Simulation summary

rev-vdW-DF2 with spin-orbit coupling predicts that a 3-layer stack of MoSe2 in AbA CaC AbA stacking (sites lettered from the bottom, anions in capitals, doped by two symmetric gates, carriers at 300 K, atoms held fixed) (remark: not checked against measurements; rough if the carriers fill a light pocket) has a Fermi level position with respect to the VBM for 3×10¹³ holes/cm² of -57 meV, a Fermi level position with respect to the VBM for 1×10¹³ holes/cm² of -7 meV, a Fermi level position with respect to the VBM for 0.3×10¹³ holes/cm² of 32 meV, an EF relative to the CBM (ns = 0.3×10¹³ cm⁻²) of -61 meV, an EF relative to the CBM (ns = 1×10¹³ cm⁻²) of -27 meV and an EF relative to the CBM (ns = 3×10¹³ cm⁻²) of 8 meV.

r²SCAN+rVV10 gives parallel-stacked bilayer MoSi2N4 (AbBcBbA BcCaCcB) (bottom-up stacking notation, uppercase anions, clamped-ion calculation with symmetric dual-gate doping and 300 K carriers) (remark: not checked against measurements; rough if the carriers fill a light pocket) a Fermi level position with respect to the VBM for 3×10¹³ holes/cm² of -57 meV, a Fermi level position with respect to the VBM for 1×10¹³ holes/cm² of -6 meV, a Fermi level position with respect to the VBM for 0.3×10¹³ holes/cm² of 33 meV, an EF relative to the CBM (ns = 0.3×10¹³ cm⁻²) of -26 meV, an EF relative to the CBM (ns = 1×10¹³ cm⁻²) of 6 meV and an EF relative to the CBM (ns = 3×10¹³ cm⁻²) of 44 meV.

rev-vdW-DF2 predicts that bilayer WSSe with the Se–Se interface (S–W–Se/Se–W–S) and AbA BcB stacking (bottom-up stacking notation, uppercase anions, clamped-ion calculation with symmetric dual-gate doping and 300 K carriers) (remark: not checked against measurements; rough if the carriers fill a light pocket) has a Fermi level position with respect to the VBM for 3×10¹³ holes/cm² of -46 meV, a Fermi level position with respect to the VBM for 1×10¹³ holes/cm² of 3 meV, a Fermi level position with respect to the VBM for 0.3×10¹³ holes/cm² of 41 meV, an EF relative to the CBM (ns = 0.3×10¹³ cm⁻²) of -73 meV, an EF relative to the CBM (ns = 1×10¹³ cm⁻²) of -40 meV and an EF relative to the CBM (ns = 3×10¹³ cm⁻²) of -5 meV.

r²SCAN+rVV10 gives monolayer WS2 on monolayer MoS2 at 0° twist with AbA BcB stacking (planes listed from the bottom, A/B/C for anions, layers strained to share one in-plane unit cell, doped via symmetric top and back gates, Fermi-Dirac smearing of 300 K, atomic coordinates frozen) (remark: not checked against measurements; rough if the carriers fill a light pocket) a Fermi level position with respect to the VBM for 3×10¹³ holes/cm² of -71 meV, a Fermi level position with respect to the VBM for 1×10¹³ holes/cm² of -10 meV, a Fermi level position with respect to the VBM for 0.3×10¹³ holes/cm² of 30 meV, an EF relative to the CBM (ns = 0.3×10¹³ cm⁻²) of -26 meV, an EF relative to the CBM (ns = 1×10¹³ cm⁻²) of 15 meV and an EF relative to the CBM (ns = 3×10¹³ cm⁻²) of 64 meV.

rev-vdW-DF2 gives a 3-layer stack of WSe2 in AbA BcB AbA stacking (sites lettered from the bottom, anions in capitals, doped by two symmetric gates, carriers at 300 K, atoms held fixed) (remark: not checked against measurements; rough if the carriers fill a light pocket) a Fermi level position with respect to the VBM for 3×10¹³ holes/cm² of -67 meV, a Fermi level position with respect to the VBM for 1×10¹³ holes/cm² of -10 meV, a Fermi level position with respect to the VBM for 0.3×10¹³ holes/cm² of 30 meV, an EF relative to the CBM (ns = 0.3×10¹³ cm⁻²) of -67 meV, an EF relative to the CBM (ns = 1×10¹³ cm⁻²) of -34 meV and an EF relative to the CBM (ns = 3×10¹³ cm⁻²) of 1 meV.

LDA predicts that 2L InSe in the parallel AbbA BccB structure (bottom-up stacking notation, uppercase anions, clamped-ion calculation with symmetric dual-gate doping and 300 K carriers) (remark: not checked against measurements; rough if the carriers fill a light pocket) has a Fermi level position with respect to the VBM for 3×10¹³ holes/cm² of 22 meV, a Fermi level position with respect to the VBM for 1×10¹³ holes/cm² of 55 meV, a Fermi level position with respect to the VBM for 0.3×10¹³ holes/cm² of 88 meV, an EF relative to the CBM (ns = 0.3×10¹³ cm⁻²) of 64 meV, an EF relative to the CBM (ns = 1×10¹³ cm⁻²) of 145 meV and an EF relative to the CBM (ns = 3×10¹³ cm⁻²) of 406 meV.

LDA predicts that a parallel bilayer of MoSe2 on WSe2 in AbA BcB stacking (sites lettered from the bottom, anions in capitals, strained to a common lattice, doped by two symmetric gates, carriers at 300 K, atoms held fixed) (remark: not checked against measurements; rough if the carriers fill a light pocket) has a Fermi level position with respect to the VBM for 3×10¹³ holes/cm² of -52 meV, a Fermi level position with respect to the VBM for 1×10¹³ holes/cm² of 1 meV, a Fermi level position with respect to the VBM for 0.3×10¹³ holes/cm² of 39 meV, an EF relative to the CBM (ns = 0.3×10¹³ cm⁻²) of -67 meV, an EF relative to the CBM (ns = 1×10¹³ cm⁻²) of -34 meV and an EF relative to the CBM (ns = 3×10¹³ cm⁻²) of 2 meV.

rev-vdW-DF2 with spin-orbit coupling gives AbA/CaC/AbA-stacked 3-layer H-MoTe2 (bottom-up stacking notation, uppercase anions, clamped-ion calculation with symmetric dual-gate doping and 300 K carriers) (remark: not checked against measurements; rough if the carriers fill a light pocket) a Fermi level position with respect to the VBM for 3×10¹³ holes/cm² of -38 meV, a Fermi level position with respect to the VBM for 1×10¹³ holes/cm² of 3 meV, a Fermi level position with respect to the VBM for 0.3×10¹³ holes/cm² of 38 meV, an EF relative to the CBM (ns = 0.3×10¹³ cm⁻²) of -65 meV, an EF relative to the CBM (ns = 1×10¹³ cm⁻²) of -32 meV and an EF relative to the CBM (ns = 3×10¹³ cm⁻²) of 4 meV.